Computed values

CuScTe₂ (copper scandium telluride) [I-42d] by HSE06 hybrid DFT => calculated Eg 1.9 eV